We ran PET-OMat-S (machine-learned potential) on Pb3MgGeTe5 in R3m and found that its lowest zone-centre optic mode frequency (negative when imaginary) is -28.36 cm^-1.
When tetragonal GeSn3 in I-42d, #122 is calculated with GFN1-xTB (tight binding), the lowest zone-centre optic mode frequency (negative when imaginary) is 21.09 cm^-1.
We ran PBEsol on Ca2ScWS3O3 in P1 and found that its lowest zone-centre optic mode frequency (negative when imaginary) is 95.89 cm^-1.
When tetragonal Zr4TiGa in P4/mmm, #123 is calculated with PBEsol, the lowest zone-centre optic mode frequency (negative when imaginary) is 62.50 cm^-1.
When Mg2ScPd2 in C2/m (-0.8% uniaxial strain along [001]) is calculated with r2SCAN, the lowest zone-centre optic mode frequency (negative when imaginary) is 81.70 cm^-1.
When monoclinic ZnTeO4 in P2/c, #13 (at 12 GPa) is calculated with PET-OMat-S+D3(BJ) (machine-learned potential), the lowest zone-centre optic mode frequency (negative when imaginary) is 139.0 cm^-1.
We ran r2SCAN on Na3In2GaO6 in C2/m and found that its lowest zone-centre optic mode frequency (negative when imaginary) is 86.64 cm^-1.
We ran SevenNet-0 (machine-learned potential) on hexagonal AlNiP in P-6m2, #187 (on the lattice of MgNiP) and found that its lowest zone-centre optic mode frequency (negative when imaginary) is -120.4 cm^-1.